With r2SCAN, we obtain for the (11-20) surface of AgCu2Sn (P-6m2) (4.1 Å film) a γ_surf of 0.88 J/m^2.